Q: What does LAK give for Li₆AsPS₂Se₆ in Cm (remark: doubtful: it includes the strain energy of another functional's geometry)?
A: The E_mix (ref. Li₃PSSe₃ and Li₃AsSSe₃, both Cm) is 0.703 meV atom⁻¹.

Task: estimate the HSE12s result for neutral V_Cu in Cu₂Ag₅ in C2/m (simulation box of 35 atoms).
Answer: DOS near EF (about ±0.4 eV) 0.235 states/eV per atom

Task: estimate the HISS result for the (001) facet of CuMg₃Sr in P2₁/m (film 13.7 angstroms in thickness).
Answer: computed Eg 0.00 eV

Q: What does PBEsol give for Ni4GeSi3 in Pmn21?
A: The lowest optical-branch frequency at the BZ center (negative for an imaginary mode) is 118.6 cm-1.